We ran GFN1-xTB (tight binding) on Ti3HfCN3 (space group P4mm) and found that its modulus of rigidity (Hill average) is 120.7 GPa, its Young's modulus E in the Hill approximation is 307.2 GPa, its stiffness matrix element C11 is 419.3 GPa, its stiffness matrix element C12 is 151.3 GPa, its stiffness matrix element C13 is 129.8 GPa and its stiffness matrix element C33 is 375.1 GPa.
When MoSiC2 (space group P63mc) is calculated with PBEsol, the stiffness matrix element C33 is 454.2 GPa, the stiffness matrix element C44 is 75.44 GPa, the Poisson's ratio from the Hill-averaged bulk and shear moduli is 0.301, the longitudinal sound speed in the polycrystalline material is 8.208 km s⁻¹, the transverse wave speed cT in a polycrystalline solid is 4.378 km s⁻¹ and the Debye temperature from elastic wave velocities is 645.1 K.
We ran LDA on YCd (space group Pm-3m) and found that its density of states within about 0.4 eV of the Fermi energy is 0.970 states/eV per atom.
We ran LDA on L12 Ni3Ge (space group Pm-3m) (in the unit cell of Ni3Si) and found that its highest spin magnetic moment among all atomic sites is 0.000 μ_B.